Computed values

compound	symmetry	system	theory	result
tin(II) oxide	-	nanosheet, +1.5% equibiaxial in-plane strain	SevenNet-0 (machine-learned potential)	E_strained − E_unstrained 3.525 meV atom⁻¹; mean in-plane 2D stress (positive = tensile) 0.968 N/m
WRb₂I₆	Fm3̄m	-	DFT-PBEsol	mean atomic volume 39.3 Å^3/atom